Calculated properties

When HfMo₂N [P4/nmm] is calculated with PBEsol, the volume is 13.5 A^3/atom.
We ran r2SCAN on ScTa3Nb4 [P4/mmm] and found that its volume is 18.5 A^3/atom.
When Ba₂BiO₆Ta [R3̄] (under 5 GPa pressure) is calculated with PBEsol, the volume is 15.0 A^3/atom.
We ran rVV10 on Zr2S3Se [Pm] and found that its volume is 23.7 A^3/atom.
When NbS₈SnTaTi [P1̄] is calculated with HSE06+D3(BJ), the volume is 19.4 A^3/atom.
When GaKTe₂ [I4̄2d] is calculated with PET-OMat-S (machine-learned potential), the volume is 38.1 A^3/atom.
When CuAu-I ordered InGaAs2 [P-4m2] is calculated with r2SCAN, the volume is 25.5 A^3/atom.
We ran r2SCAN on Ga₂Ni₂Pb [P3̄m1] and found that its volume is 16.1 A^3/atom.
When stannite CdCu₂S₄Sn [I4̄2m] (under 1.5 GPa pressure) is calculated with LDA, the volume is 19.9 A^3/atom.
When H₃Na₂Rb [Immm] is calculated with MACE-MPA-0 (machine-learned potential), the volume is 18.5 A^3/atom.
We ran TM on HgMgO₂ [R3̄m] and found that its volume is 13.3 A^3/atom.
When BaLaNO [R3m] is calculated with PBEsol, the volume is 19.4 A^3/atom.
When CdMg₂Se₆Zn₃ [P3m1] is calculated with r2SCAN, the volume is 20.1 A^3/atom.
When AgCuZnGeSe4 [I-4] is calculated with r2SCAN, the volume is 23.3 A^3/atom.
When Cd₂STe₄Zn₃ [R3m] is calculated with PBEsol, the volume is 28.5 A^3/atom.
When AlMo [Pmma] is calculated with rVV10, the volume is 15.6 A^3/atom.